formula & space group & case & functional & remark & result \\
\hline
Nb2Pd9In & P4/mmm & Pt substituting for Pd (site 4 of 4), 1 in 18 & BLYP & - & density of states within about 0.4 eV of the Fermi level 0.815 states/eV per atom \\
Nb7TaP8 & Cmm2, #35 & substitutional O impurity at the P site (O_P) (site 3 of 5), 12.5% O doping & WC & - & density of states within about 0.4 eV of the Fermi level 0.356 states/eV per atom \\
hexagonal VCsCl3 & - & (11-20) surface plane, 14.4 Å thick layer & HSEsol & not the ground state & calculated band gap 2.66 eV \\
Mo2VTi2 & - & (0001)-oriented film, about 14 Å thick, orientation given in the ordered crystal's axes, with hafnium in place of the outermost titanium & hybrid DFT (HSE06) & - & density of states within about 0.2 eV of the Fermi level 0.775 states/eV per atom \\
HfCu2S2Se & P-1, #2 & substitutional Br impurity at the Se site (Br_Se), 1 out of 4 & DFT (LDA) & doubtful: it includes the strain energy of another functional's geometry & substitution energy 0.72 eV \\
MnLu2Se4 & I4_1/amd, #141 & substitutional Ti impurity at the Lu site (Ti_Lu), 1 out of 8 & DFT-PBEsol & doubtful & lattice constant a 7.908 Å; lattice constant c 11.15 Å; mean distance from the doped site to its 6 nearest neighbours 2.623 Å; change in volume per atom -2.215 % \\
TiZr4Hf3N8 & R-3m, #166 & substitutional Se impurity at the N site (Se_N) (next to 3 Hf and 3 Zr), 1 out of 16 & HISS & - & density of states within about 0.4 eV of the Fermi level 0.275 states/eV per atom \\
ZnSrO2 & R-3m, #166 & (11-20) surface plane, 3.8 Å thick layer & DFT-PBEsol & - & surface energy 0.47 J/m² \\
Zn3Fe3NbZr5 & Cmm2, #35 & - & DFT (r2SCAN) & - & volume 17.1 Å³ per atom \\
Fe4VTi3 & P4/mmm, #123 & substitutional Mo impurity at the Fe site (Mo_Fe) (8-fold site), 1 out of 16 & r²SCAN+rVV10 & doubtful: it includes the strain energy of another functional's geometry & substitution energy 0.59 eV \\
V8N & P42/mnm & (100) surface, 17.2 Å film & SOGGA & - & density of states within about 0.2 eV of the Fermi level 1.071 states/eV per atom \\
half-Heusler HfPtPb & F-43m & (110) surface, 4.5 Å film & PET-MAD-S 1.6 (machine-learned potential) & - & surface energy 1.44 J/m² \\
Y2CSe & P6_3/mmc, #194 & substitutional As impurity at the C site (As_C), 1 out of 8 & r²SCAN+D3(BJ) & - & substitution energy -1.68 eV \\
Pd4SiP & Fddd, #70 & substitutional Pb impurity at the Si site (Pb_Si), 1 out of 4 & DFT (r2SCAN) & - & density of states within about 0.4 eV of the Fermi level 0.484 states/eV per atom \\
Ga2AlBAs4 & Cm & (010) surface, 5.7 Å film & r²SCAN+rVV10 & - & electron affinity 5.11 eV \\
InSeO3F & P-1 & (001) surface, 13.1 Å film & hybrid DFT (HSE06) & - & ionization energy 7.93 eV \\
SnGa2Mn2 & - & (0001)-oriented film, about 15 Å thick, orientation given in the ordered crystal's axes, with cadmium in place of the outermost gallium & DFT (r2SCAN) & - & magnetic moment 1.18 μB per atom \\
Ga2NbZr3C2 & P3m1, #156 & (11-20) surface plane, 4.9 Å thick layer & hybrid DFT (HSE06) & - & calculated band gap 0.00 eV \\
YIr2P2 & P4/nmm & (100) surface, 6.1 Å film & DFT (r2SCAN) & - & mean distance to the nearest neighbour 2.458 Å; distance between the film's outermost nuclei 4.550 Å; shortest distance between two atoms 2.285 Å \\
GaNiTa & F-43m, #216 & neutral Ta on the Ga site (Ta_Ga), supercell size: 24 atoms, reference: pure elements & BEEF-vdW & doubtful: it includes the strain energy of another functional's geometry & formation energy 3.84 eV \\
TiVNi2Si2Ge2 & Fmmm & - & MACE-MPA-0 (machine-learned potential) & doubtful: it relaxed to a cell whose proportions differ from the given one's by over 8% & formation energy -0.34 eV per atom \\
CaMnF6 & C2/m & - & DFT-PBEsol & - & magnetic moment 0.38 μB per atom \\
Bi2RuZr6 & P31m, #157 & neutral Ru on the Bi site (Ru_Bi), supercell size: 27 atoms, reference: pure elements & r²SCAN+SOC & - & formation energy 1.29 eV \\
V5Ti & C2/m, #12 & (110) surface plane, 7.3 Å thick layer & DFT (r2SCAN) & - & work function 3.84 eV \\